Calculations on the reaction Al(CH3)3* → Al(CH3)2* + CH3* on Ru(0001) precovered with 13.8 Al per nm² (1.02 nm² cell) with RPBE//rev-vdW-DF2 (remark: an adsorbed state may be short-lived; the surface itself rearranges; the reactant is unbound in this method, so this means little) yield a barrier height from the adsorbed reactant to the transition state of 0.13 eV.

With HSE06 on r²SCAN geometries, we obtain for a Zn atom (neighbours O at 1.97, 1.99, 2.08, 2.11 and 2.27 Å; H at 1.83 Å; nearest metal Zn at 3.12 Å; 1.83 Å from the defect) at interstitial H (charge 0; as H on metal; nearest metals Zn at 1.8 Å, Ga at 2.0 Å, Zn at 2.7 Å, In at 3.1 Å and Ga at 3.1 Å) in amorphous InGaZnO4 quenched at 270 K/ps (remark: a learned potential made the glass; the structure isn't a minimum in HSE06; the isotropic part lacks core polarization; this form is never the stable one in HSE06) an isotropic value of the ⁶⁷Zn hyperfine A tensor of -44.9 MHz, a zinc-67 principal hyperfine parameter A of smallest magnitude of -32.0 MHz, an intermediate-magnitude principal component of the zinc-67 hyperfine interaction of -45.6 MHz and a ⁶⁷Zn hyperfine principal value (largest in magnitude) of -57.1 MHz.

Calculations on the reaction O-H* + HfCl4 → O-HfCl3* + HCl at a full inhibitor layer of bis(dimethylamino)dimethylsilane (bound by SiMe2(NMe2)2 + H* → SiC4H12N* + C2H7N; 2.1 per nm²) on a-SiO2 (4.1 OH/nm²) (1.45 nm² cell, gas at 10 Pa) with transition-state theory on r²SCAN+rVV10 (remark: not checked against measurements; from a constrained structure, not a true saddle; one patch of a glass that a learned potential made; the slab has a lower form; the top may be a constrained point on the way into the layer; with estimated vibrations) yield an Arrhenius activation energy for reaction from the adsorbed state (250 °C) of 0.57 eV, a log10(ν / s⁻¹) of the reaction out of the adsorbed state at 250 °C of 13.1, a log10 of the rate constant from the adsorbed state in s⁻¹ at 250 °C of 7.6, a log10 k_r (reverse reaction, k_r in s⁻¹) at 250 °C of 10.1 and a log10 of the reactive uptake coefficient at 250 °C of -0.2.

Calculations on the (111)[1-10] symmetric tilt grain boundary in β-Sn with DFT (PBEsol) (remark: the same calculation in r2SCAN missed its lab check) yield a GB energy of 0.250 J/m^2.

Calculations on a slab model of the orthorhombic Pca21 HfO2 (101) surface (free-standing, 8 cation layers) (polar axis c, in-plane lattice relaxed, with areas as cut, bare, faces named by its polarization as cut) with HSE06 on r²SCAN+rVV10 geometries (remark: not checked against measurements) yield a relative energy of the parent bulk polymorph, referenced to bulk monoclinic P21/c of 72.4 meV per cation.

With harmonic transition-state theory on rev-vdW-DF2, we obtain for the reaction Mo(Cp)* + O* → Mo* + cyclo[CH(O)CHCHCHCH]* on Mo(111) (remark: this method missed its lab check on barriers; a lower path, on which other bonds change too, may exist; only an estimate, as no saddle converged) a log10 of the forward rate constant in s⁻¹ at 200 °C, per site at unit coverages of -22.6, a log10 of the forward rate constant in s⁻¹ at 300 °C, per site at unit coverages of -16.4, a log10 of the forward rate constant in s⁻¹ at 400 °C, per site at unit coverages of -12.1 and a base-10 logarithm of the per-site reverse rate constant in s⁻¹ at 300 °C and unit coverages of 1.2.

With HSE06 ΔSCF on r²SCAN+rVV10 geometries, we obtain for a Cl atom (in Cl2Si; bonded to Si; one of 2 alike) of reacted SiCl2 (turned into Cl2HOSi (with OH from the slab, on Al)) on a-Al2O3 (7.2 OH/nm²) (coverage 0.90 per nm²) (remark: its lab check passed, but had no case like this; one small patch, and a learned potential made the glass; the surface is metastable, as it has a lower form; other products may be lower) a binding energy E_b of the chlorine 2p3/2 level with respect to the vacuum level of the surface without adsorbates (calibrated to one measured line) of 204.23 eV.